{"formula": "Sc2Rh2Zn", "sg": "C2/c", "xc": "DFT-r2SCAN", "ΔH_f [eV per atom]": -0.78}
{"formula": "C15H14ClN", "sg": "Cc", "xc": "r2SCAN + SOC", "spin-splitting energy ΔE (VB) [meV]": 0.00, "conduction band spin-splitting energy [meV]": 0.00}
{"formula": "AgPS3", "sg": "P4_2/mnm", "xc": "r2SCAN+rVV10", "11 component of the elastic stiffness tensor in Voigt notation [GPa]": 20.6, "12 component of the elastic stiffness tensor in Voigt notation [GPa]": 12.0, "13 component of the elastic stiffness tensor in Voigt notation [GPa]": 28.2, "33 component of the elastic stiffness tensor in Voigt notation [GPa]": 83.2, "44 component of the elastic stiffness tensor in Voigt notation [GPa]": 0.7, "66 component of the elastic stiffness tensor in Voigt notation [GPa]": 6.1}
{"formula": "Ba2Pd4BiSb3", "sg": "P-4m2", "xc": "r2SCAN+rVV10", "Bi NQCC (absolute value) [MHz]": 629, "frequency of the uppermost Bi NQR line [MHz]": 105}
{"formula": "Sc6MgZn5", "sg": "Immm", "xc": "DFT-r2SCAN", "450 nm reflectance [%]": 49, "550 nm reflectance [%]": 51, "633 nm reflectance [%]": 51, "650 nm reflectance [%]": 51}
{"formula": "SrCo3O(PO4)3", "sg": "P2_1/m", "xc": "r2SCAN+U", "m_e* [mₑ]": 49.00}
{"formula": "Ta5Ge3B", "sg": "P63/mcm", "xc": "DFT-r2SCAN", "interband ε_2 averaged over 800–2500 nm": 44}
{"formula": "Mn3Cr3O8", "sg": "C2/m", "xc": "r2SCAN+U", "band gap pressure coefficient [meV/GPa]": 0.9, "calculated band-gap deformation potential dE_g/d ln V [eV]": -0.16, "calculated change in the smallest direct energy gap per unit volumetric strain [eV]": -0.20, "logarithmic volume derivative of the magnetic moment": 0.20, "K [GPa]": 181}